Calculated properties

- I-42m Cu2WS4(001) on Cmcm Ta3N5(110): r²SCAN+rVV10 with HSE06 band edges valence-band edge of the film above that of the substrate -0.654 eV, conduction-band edge of the film above that of the substrate -0.587 eV